DFT results

Ge at the Σ3 (111)[1-10] symmetric tilt grain boundary in fcc Rh, substituting for Rh on the boundary plane, one solute atom per 0.75 nm²; r²SCAN (remark: this method missed its lab check); E_seg relative to a substitutional site in bulk Rh (negative if bound): -0.05 eV